First-principles data

CsCl-type CoSi, ε_[111] = +1%, uniaxial by WC => density of states within about 0.2 eV of the Fermi level 0.899 states/eV per atom, mean Fermi velocity 2.480 10⁵ m/s, spin polarisation near the Fermi level -54.31 %, largest spin moment on one atom 0.489 μB
CaFeGe₂ [#63] by r²SCAN => net moment 0.00 μB per atom